{"formula": "Rb2MgNp2Se6", "sg": "C2/m", "xc": "r2SCAN+rVV10", "average net Bader charge per Rb atom [e]": 0.81, "average net Bader charge per Mg atom [e]": 1.69, "average net Bader charge per Np atom [e]": 1.93, "average net Bader charge per Se atom [e]": -1.19}
{"formula": "As2Ba2Mg2O", "sg": "C2/m", "xc": "r²SCAN", "average net Bader charge per Ba atom [e]": 1.37, "average net Bader charge per Mg atom [e]": 1.62, "average net Bader charge per As atom [e]": -2.17, "average net Bader charge per O atom [e]": -1.66}
{"formula": "Zr6TiIn", "sg": "P4/mmm", "xc": "r²SCAN", "average net Bader charge per Zr atom [e]": 0.21, "average net Bader charge per Ti atom [e]": 0.21, "average net Bader charge per In atom [e]": -1.48}
{"formula": "HfNb2Fe intermetallic", "sg": "Cmcm", "xc": "r²SCAN", "average net Bader charge per Hf atom [e]": 1.10, "average net Bader charge per Nb atom [e]": 0.17, "average net Bader charge per Fe atom [e]": -1.44}
{"formula": "titanium tungsten oxide (TiWO4)", "sg": "Cmmm", "xc": "r2SCAN+U", "average net Bader charge per Ti atom [e]": 2.41, "average net Bader charge per W atom [e]": 2.56, "average net Bader charge per O atom [e]": -1.24}
{"formula": "rubidium plutonium tin selenide (Rb2Pu2SnSe6)", "sg": "C2/m", "xc": "r2SCAN+rVV10", "average net Bader charge per Rb atom [e]": 0.81, "average net Bader charge per Pu atom [e]": 1.75, "average net Bader charge per Sn atom [e]": 1.37, "average net Bader charge per Se atom [e]": -1.08}
{"formula": "MgPdAu6 intermetallic", "sg": "Fmmm", "xc": "r²SCAN", "average net Bader charge per Mg atom [e]": 1.65, "average net Bader charge per Pd atom [e]": -0.13, "average net Bader charge per Au atom [e]": -0.25}
{"formula": "calcium gallium germanide (Ca5GaGe2)", "sg": "I4/mcm", "xc": "r²SCAN", "average net Bader charge per Ca atom [e]": 1.30, "average net Bader charge per Ga atom [e]": -2.62, "average net Bader charge per Ge atom [e]": -1.93}
{"formula": "C14H16ClNO2", "sg": "P2_1", "xc": "r2SCAN+rVV10", "average net Bader charge per C atom [e]": 0.22, "average net Bader charge per H atom [e]": 0.05, "average net Bader charge per O atom [e]": -1.17, "average net Bader charge per N atom [e]": -1.25, "average net Bader charge per Cl atom [e]": -0.24}
{"formula": "magnesium hexafluoroantimonate", "sg": "C2", "xc": "r2SCAN+rVV10", "average net Bader charge per Mg atom [e]": 1.81, "average net Bader charge per Sb atom [e]": 3.40, "average net Bader charge per F atom [e]": -0.72}
{"formula": "calcium ruthenium carbide (CaRu2C2)", "sg": "Fddd", "xc": "r²SCAN", "average net Bader charge per Ca atom [e]": 1.41, "average net Bader charge per Ru atom [e]": 0.29, "average net Bader charge per C atom [e]": -0.99}
{"formula": "titanium molybdenum carbide (Ti3MoC3)", "sg": "Cmcm", "xc": "r²SCAN", "average net Bader charge per Ti atom [e]": 1.68, "average net Bader charge per Mo atom [e]": 0.45, "average net Bader charge per C atom [e]": -1.83}
{"formula": "YMg3Ni2", "sg": "C2/m", "xc": "r²SCAN", "average net Bader charge per Y atom [e]": 1.39, "average net Bader charge per Mg atom [e]": 0.91, "average net Bader charge per Ni atom [e]": -2.06}
{"formula": "HfNb3 intermetallic", "sg": "Immm", "xc": "r²SCAN", "average net Bader charge per Hf atom [e]": 0.71, "average net Bader charge per Nb atom [e]": -0.24}
{"formula": "TaNi9Ga2 intermetallic", "sg": "P4/mmm", "xc": "r²SCAN", "average net Bader charge per Ta atom [e]": 1.36, "average net Bader charge per Ni atom [e]": -0.25, "average net Bader charge per Ga atom [e]": 0.45}
{"formula": "rubidium lithium yttrium chloride (Rb2LiYCl6)", "sg": "P2_1/c", "xc": "r2SCAN+rVV10", "average net Bader charge per Rb atom [e]": 0.88, "average net Bader charge per Li atom [e]": 0.92, "average net Bader charge per Y atom [e]": 2.17, "average net Bader charge per Cl atom [e]": -0.81}
{"formula": "LaIrAl4 intermetallic", "sg": "Cmcm", "xc": "r²SCAN", "average net Bader charge per La atom [e]": 1.30, "average net Bader charge per Ir atom [e]": -4.49, "average net Bader charge per Al atom [e]": 0.80}
{"formula": "HoCoSn intermetallic", "sg": "Pnma", "xc": "r²SCAN", "average net Bader charge per Ho atom [e]": 1.49, "average net Bader charge per Co atom [e]": -0.58, "average net Bader charge per Sn atom [e]": -0.90}
{"formula": "BBr3C2Gd4", "sg": "P2_1/m", "xc": "r²SCAN", "average net Bader charge per Gd atom [e]": 1.67, "average net Bader charge per B atom [e]": 0.00, "average net Bader charge per C atom [e]": -2.21, "average net Bader charge per Br atom [e]": -0.75}
{"formula": "Ti3Rh2Pt2 intermetallic", "sg": "C2/m", "xc": "r²SCAN", "average net Bader charge per Ti atom [e]": 1.52, "average net Bader charge per Rh atom [e]": -1.03, "average net Bader charge per Pt atom [e]": -1.26}
{"formula": "rubidium chromium oxide (Rb2Cr4O13)", "sg": "P2_1/c", "xc": "r²SCAN", "average net Bader charge per Rb atom [e]": 0.92, "average net Bader charge per Cr atom [e]": 2.18, "average net Bader charge per O atom [e]": -0.81}
{"formula": "AsNa2RbS4", "sg": "I-42m", "xc": "r2SCAN+rVV10", "average net Bader charge per Rb atom [e]": 0.82, "average net Bader charge per Na atom [e]": 0.86, "average net Bader charge per As atom [e]": 1.24, "average net Bader charge per S atom [e]": -0.94}
{"formula": "magnesium palladium gallium silicide (Mg2Pd5GaSi2)", "sg": "P4/mbm", "xc": "r²SCAN", "average net Bader charge per Mg atom [e]": 1.64, "average net Bader charge per Pd atom [e]": -0.92, "average net Bader charge per Ga atom [e]": 0.42, "average net Bader charge per Si atom [e]": 0.46}
{"formula": "Mg3IrAg2In3 intermetallic", "sg": "P-62m", "xc": "r²SCAN", "average net Bader charge per Mg atom [e]": 1.57, "average net Bader charge per Ir atom [e]": -2.53, "average net Bader charge per Ag atom [e]": -0.83, "average net Bader charge per In atom [e]": -0.17}